{"formula": "C5H3At2N", "sg": "Fmm2", "xc": "HSE06+D3(BJ)", "cell volume per atom [Å3/atom]": 16}
{"formula": "Hf5Pd", "sg": "Cmmm", "xc": "DFT-r2SCAN", "cell volume per atom [Å3/atom]": 21}